Computed values

In4PAs2Sb (space group I-42m, #121) was studied in PBEsol, where its bulk modulus B_0 equals 54 GPa.
Within PBEsol, TiAuLi2 (space group P4/mmm, #123) is found to have a mass density of 6.968 g/cc, an average nearest-neighbor distance ⟨d_NN⟩ of 2.641 Å, a length of lattice vector a of 3.200 Å, a c-axis length of 6.023 Å and a mean distance between the lithium site and the 14 closest atoms of 2.901 Å.